Calculated properties

| Crystal | Symmetry | System | Functional | Ionization potential [eV] |
|---|---|---|---|---|
| MgLiFrTe2 | I-4m2 | (100)-oriented surface, 13.9 Å film | BEEF-vdW | 4.89 |
| ordered Mg0.25Cd0.75S0.5Se0.5 | R3m | (11-20)-oriented surface, 8.4 Å film | HSE03 | 6.36 |
| ordered InAs0.2Sb0.8 | I-4 | (100)-oriented surface, 20.3 Å film | r2SCAN meta-GGA | 4.45 |
| Ac2S2Te | P-3m1 | (11-20)-oriented surface, 9.7 Å film | HISS | 5.10 |
| CsBr2 | I4/mmm | (110) surface, 10.3 Å film | HSE06 hybrid DFT | 6.26 |
| ordered Hf0.5Zr0.5S2 | - | neutral vacant Zr site (Va(Zr)) in a sheet, 24-atom cell | r2SCAN meta-GGA | 6.63 |
| ZrSe2I2 | C2/m | nanosheet, 3 layers | rVV10 | 5.79 |
| RbTlAu2I4 | I222 | (010) surface, 4.3 Å film | SCAN+rVV10 | 5.91 |
| ordered InAs0.5Sb0.5 | Pmc21 | (110)-oriented surface, 11.6 Å film | GGA-PBEsol | 4.69 |
| AuCsSe3 | C2/c | (001)-oriented surface, 3.5 Å film | GGA-PBEsol | 4.96 |
| KO | Cmce | (110) surface, 7.2 Å film | SCAN+rVV10 | 2.40 |
| Ba4AsBr5 | Immm | (100)-oriented surface, 4.9 Å film | vdW-DF3-opt1 | 3.94 |
| ordered PbS0.2Te0.8 | C2/m | (010)-oriented surface, 4.5 Å film | r2SCAN+rVV10 | 4.70 |
| ZnBeS2 | - | film with its surfaces parallel to the (11-20) planes, about 7 Å thick ({110} on the underlying cubic axes), with O for the outermost S | HSE06 hybrid DFT | 6.65 |
| CdBa2B2O6 | - | film with its surfaces parallel to the (100) planes, about 8 Å thick, with Sr for the outermost Ba | HSE12s | 5.98 |
| HfMgAs2 | R3m | (11-20)-oriented surface, 3.8 Å film | r2SCAN meta-GGA | 5.24 |